DFT results

We ran r²SCAN+U on triclinic FrMn(HSO$_4$)(SO$_4$)·2H$_2$O (#1) and found that its shortest H–O bond length is 0.97 angstrom, its shortest S–O bond length is 1.45 angstrom, its shortest Mn–O bond length is 2.15 angstrom and its shortest Fr–O bond length is 3.13 angstrom.

We ran r²SCAN+rVV10 on rhombohedral Br$_5$Cl$_3$K$_8$ (#166) and found that its shortest K–Cl bond length is 3.16 angstrom and its shortest K–Br bond length is 3.21 angstrom.

We ran DFT (r2SCAN) on monoclinic AuRhSe$_4$ (#10) and found that its first-neighbor distance r(Se–Se) is 2.42 angstrom, its shortest Rh–Se bond length is 2.49 angstrom and its shortest Au–Se bond length is 2.51 angstrom.

We ran DFT (r2SCAN) on orthorhombic AuFe$_2$Rh (#47) and found that its first-neighbor distance r(Fe–Fe) is 2.49 angstrom, its shortest Fe–Rh bond length is 2.62 angstrom and its shortest Rh–Au bond length is 2.75 angstrom.

We ran DFT (r2SCAN) on trigonal AgMg$_6$Pd$_2$ (#164) and found that its shortest Mg–Ag bond length is 2.66 angstrom and its shortest Mg–Pd bond length is 2.74 angstrom.

When tetragonal AgBa$_8$Pd$_5$ (#82) is calculated with DFT (r2SCAN), the shortest Ba–Pd bond length is 3.16 angstrom and the shortest Ba–Ag bond length is 3.32 angstrom.

When orthorhombic Ge$_3$Ni$_5$U (#62) is calculated with DFT (r2SCAN), the shortest Ni–Ge bond length is 2.32 angstrom and the shortest U–Ni bond length is 2.94 angstrom.

We ran DFT (r2SCAN) on cubic Cu$_4$InSn (#216) and found that its first-neighbor distance r(Cu–Cu) is 2.51 angstrom, its shortest Cu–In bond length is 2.95 angstrom and its shortest Cu–Sn bond length is 2.95 angstrom.

We ran r²SCAN+rVV10 on PbAs4Te7 (P-3m1) and found that its shortest As–Te bond length is 2.83 angstrom and its shortest Pb–Te bond length is 3.19 angstrom.

We ran DFT (r2SCAN) on orthorhombic Be$_4$ClH$_7$ (#31) and found that its shortest Be–H bond length is 1.42 angstrom and its shortest Be–Cl bond length is 2.02 angstrom.

When tetragonal La$_6$O$_2$Sn$_3$ (#139) is calculated with DFT (r2SCAN), the shortest La–O bond length is 2.43 angstrom and the shortest La–Sn bond length is 3.28 angstrom.

When trigonal Cl$_6$InPbV (#149) is calculated with r²SCAN+U+rVV10, the shortest V–Cl bond length is 2.40 angstrom, the shortest Pb–Cl bond length is 2.87 angstrom and the shortest In–Cl bond length is 3.11 angstrom.